r²SCAN predicts that Ga1 O6 Rb1 Si2 [C2221] has a crystal density of 3.23 g/cc and a cohesive energy of 5.70 eV/atom.